First-principles data

## orthorhombic AlErO3 (space group Cmcm, orthorhombic)
r2SCAN results
remark: 4f moments left out
net spin moment: 0.00 μ_B/atom

## Ca5Pd3O12 (space group P-62m)
PBEsol results
crystallographic density Dx: 4.95 g/cm3
DOS(EF): 0.63 per eV per atom

## orthorhombic GaNi2Gd2 (space group Immm, orthorhombic)
r2SCAN results
shear modulus: 34 GPa
Young's modulus of elasticity: 90 GPa

## trigonal KSbAs2O8 (space group P-3m1, trigonal)
PBE results
average volume per atom: 17.6 Å³/atom